BaW3O9 (space group Pmma) | r2SCAN+U | density of states at the Fermi level 0.095 per eV per atom
GeTe2 (space group Fdd2) | r2SCAN+rVV10 | enthalpy of formation 0.0 eV per atom
K6PuO6 (space group #148) | r2SCAN | net magnetization 0.096 T
Sc6Rh5Cu (space group #71) | r2SCAN | 450 nm reflectance 30 % | 550 nm reflectance 45 % | 633 nm reflectance 57 % | 650 nm reflectance 58 %
CrTi3Sn2(PO4)6 (space group #146) | r2SCAN+U | Bader volume averaged over Cr sites 7.8 Å3 | Bader volume averaged over Ti sites 7.2 Å3 | Bader volume averaged over Sn sites 23.8 Å3 | Bader volume averaged over P sites 2.8 Å3 | Bader volume averaged over O sites 15.6 Å3
HfNbZn (space group #38) | r2SCAN | Hf 5d projected DOS at the Fermi level (states/eV per Hf atom) 1.12 | Nb 4d projected DOS at the Fermi level (states/eV per Nb atom) 0.98 | Zn 3d projected DOS at the Fermi level (states/eV per Zn atom) 0.023
In6Ga5Sn (space group #12) | r2SCAN | shortest Ga–Ga distance 2.68 angstrom | distance between the nearest indium and gallium atoms 2.85 angstrom | distance between the nearest indium and tin atoms 2.99 angstrom
Pt2MnIn (space group #139) | r2SCAN | σ_abs/V for a small spherical nanoparticle in water at λ = 400–700 nm 17 μm²/μm³ | σ_abs/V for a small spherical nanoparticle in water at λ = 700–1350 nm 5.6 μm²/μm³
Rb2CeAg2S4 (space group #12) | r2SCAN+rVV10 | E_hull 0.0 meV per atom | crystal binding energy relative to isolated atoms 4.05 eV per atom | mass per unit volume 4.77 g/cm^3
RbLiRhF6 (space group #149) | r2SCAN | hole effective density of states (Nv) at 300 K 1.3e+21 cm^-3 | energy separation to the next valence band of the same spin 0.01 eV | energy distance to the opposite-spin VBM 0.35 eV
TiNi3 (space group #194) | r2SCAN | Bader volume averaged over Ti sites 8.9 Å3 | Bader volume averaged over Ni sites 12.2 Å3
Rh3Ir (space group #65) | r2SCAN | density of states at the Fermi level 1.16 per eV per atom
Sc4Ni3Pd (space group #166) | r2SCAN (remark: metallic, and in good metals electrons carry most of the heat) | ratio of bulk modulus to shear modulus 2.56 | longitudinal speed of sound 5.49 km s⁻¹ | speed of sound (transverse waves) 2.78 km s⁻¹ | average sound speed v_avg 3.11 km s⁻¹ | Debye temperature θ_D 367 K | theoretical minimum κ_L 0.96 W/m·K
InTi3N2 (space group P63/mmc) | r2SCAN | hyperbolic bandwidth 0.00 eV | average imaginary part of the interband relative permittivity (800–2500 nm) 43
Mg2ZnNiO4 (space group #10) | r2SCAN+U | enthalpy of formation -2.2 eV per atom
C4H2ClN3O2 (space group #33) | r2SCAN+rVV10 | distance between the nearest carbon and hydrogen atoms 1.08 angstrom | distance between the nearest oxygen and nitrogen atoms 1.22 angstrom | distance between the nearest carbon and nitrogen atoms 1.33 angstrom | shortest C–C distance 1.38 angstrom | distance between the nearest carbon and chlorine atoms 1.72 angstrom
La3GaTe6 (space group #36) | r2SCAN+rVV10 | enthalpy of formation -1.5 eV per atom
C8H15N3O3S (space group #2) | HSE06 | calculated bandgap energy 4.2 eV
RbMnUSe3 (space group #63) | r2SCAN+rVV10 | unsigned on-site spin magnetic moment (Mn, w/ SOC) 4.03 μB | unsigned on-site spin magnetic moment (U, w/ SOC) 2.27 μB | total spin magnetic moment with spin-orbit coupling 2.10 μB per formula unit
SrPd2Ag4 (space group I4/mmm) | r2SCAN | mean net atomic charge of Sr from Bader analysis 1.41 e | mean net atomic charge of Pd from Bader analysis -0.33 e | mean net atomic charge of Ag from Bader analysis -0.19 e
alpha-Na2CuP2O7 | HSE06 | max. abs. magnetic moment per Cu atom (within atomic spheres) 0.77 μB
Y8CuAg2 (space group #8) | r2SCAN | yttrium 4d occupation number per atom 2.1 | occupied Y 4d band center relative to the Fermi level -1.17 eV | copper 3d occupation number per atom 9.6 | occupied Cu 3d band center relative to the Fermi level -3.67 eV | silver 4d occupation number per atom 9.7 | occupied Ag 4d band center relative to the Fermi level -5.23 eV
Hf(SO4)2·4H2O (space group Fddd) | r2SCAN+SOC | spin-splitting energy ΔE (VB) 0.00 meV | coefficient α of the SOC-induced valence-band spin splitting 0.00 eV Å | CB spin splitting 0.00 meV | linear spin-splitting coefficient of the conduction band 0.00 eV Å
Ba2Pd (space group #160) | r2SCAN+rVV10 | distance between the nearest barium and palladium atoms 3.14 angstrom